With r2SCAN meta-GGA, we obtain for the silicon–hafnium complex (Si(Al)–Hf(Al)) in aluminium nitride (q = 0) a Bader charge of N (mean over 2 atoms 3.4 Å from the defect's centre, the lower in value of 2 sorts there) of -2.40 e, a Bader charge of N (one atom 3.4 Å from the defect's centre, the higher in value of 2 sorts there) of -2.27 e, a Bader charge of Al (mean over 3 atoms 3.4 Å from the defect's centre) of 2.40 e, a Bader charge of Al (one atom 3.5 Å from the defect's centre) of 2.40 e, a Bader charge of Al (one atom 4.1 Å from the defect's centre) of 2.40 e and a Bader charge of N (one atom 4.2 Å from the defect's centre) of -2.40 e.
With r²SCAN on r²SCAN+rVV10 geometries, we obtain for a surface N atom (bonded to 2 H and Si, and to In of the adsorbate; donating 2 H bonds to N; 0.1 Å above the adsorbate-free surface's top heavy atom) beside intact adsorbed InMe3 on β-Si3N4 (10-10) with surface densities of 4.5 nm⁻² for NH2 and 4.5 nm⁻² for NH (adsorbed at a surface density of 0.76 × 10¹⁴ per cm²) a Bader charge of N (ground state) of -1.68 e and a Bader charge of N (with the core hole, counting its charge) of -1.48 e.